{"formula": "Mg2TiO4", "sg": "Imma", "case": "at 8 GPa", "xc": "DFT-HSE06", "maximum first-shell Mg–neighbour separation r_max [Å]": 2.093, "change in cell volume [%]": -4.613}